Within GGA-PBEsol, Nb3HfCN3 [I4mm] is found to have a ΔEf of -1.2 eV/atom.
Ba2Mg3Al [R-3m] was studied in OFR2, where its ΔEf equals -0.1 eV/atom.
Within r2SCAN+D3(BJ), ZrSn2S5Se [P3m1] is found to have a ΔEf of -1.0 eV/atom.
ordered Sc0.5Al0.5N [P2/m] was studied in r2SCAN meta-GGA, where its ΔEf equals -1.7 eV/atom.
SrCaGe2TeS3 [Pm] was studied in rev-vdW-DF2, where its ΔEf equals -1.2 eV/atom.
HfPt2Cu [I4/mmm] was studied in r2SCAN+SOC, where its ΔEf equals -0.9 eV/atom.
Within r2SCAN+rVV10, V4Ni [C2/m] is found to have a ΔEf of -0.1 eV/atom.
Within r2SCAN-L, Sc2AgSn [Fm-3m] is found to have a ΔEf of -0.4 eV/atom.
KCN [Pmmn] was studied in r2SCAN meta-GGA, where its ΔEf equals -0.4 eV/atom. When KCN (Fm-3m) is measured, the formation enthalpy is -113 kJ/mol (298 K).
NbCoPd [Imm2] was studied in SCAN+rVV10, where its ΔEf equals -0.1 eV/atom.
Within optB88-vdW, Cs2LiSb [F-43m] is found to have a ΔEf of -0.4 eV/atom.
HgZn3SeTe3 [P3m1] was studied in GGA-PBEsol, where its ΔEf equals -0.4 eV/atom.
Within MACE-MPA-0 (machine-learned potential), AlCdInO4 [R3m] is found to have a ΔEf of -2.0 eV/atom.
Within r2SCAN meta-GGA, MgCd2Se2Te [Cm] is found to have a ΔEf of -0.9 eV/atom.
Sc3IrGaAl2Ge2 [Amm2] was studied in DFT-LDA, where its ΔEf equals -0.9 eV/atom.
Within r2SCAN meta-GGA, Ca4AsS2Cl [I4/mmm] is found to have a ΔEf of -2.2 eV/atom.